compound, case, functional, remark, stable charge with the Fermi level at the VBM of β-Ga2O3 [e], stable charge with the Fermi level at the CBM of β-Ga2O3 [e]
interstitial H near the interface of amorphous SiO2 on β-Ga2O3(-201), "1.6 Å into the amorphous SiO2 from interface 2, bonded to 1 O at charge +1, bonded to 1 Ga at charge -1", TASK, one site in one model; shallow levels aren't counted; its depth differs with its charge, 1, -1
V_O near the a-Al2O3/β-Ga2O3(-201) interface, "3.7 Å into the amorphous Al2O3 from interface 1, at a site bonded to 3 Al", HISS, one site in one model; shallow levels aren't counted; a lower structure may be missing, 2, 0.00